At the PBEsol level, a (10$\bar{1}$1)-oriented surface of PtGe$_{64}$ in R$\bar{3}$m shows a work function of 4.5 eV. At the r2SCAN level, a (001)-oriented surface of PtLu$_2$ in Pnma shows a work function of 3.0 eV. At the r2SCAN level, a (01$\bar{1}$2)-oriented surface of Sn$_2$Hf$_5$C$_3$ in R$\bar{3}$m shows a work function of 3.7 eV. According to r2SCAN, a (100)-oriented surface of AlNi$_5$Sc$_{12}$ in Immm (spin polarization neglected) has a work function of 2.9 eV.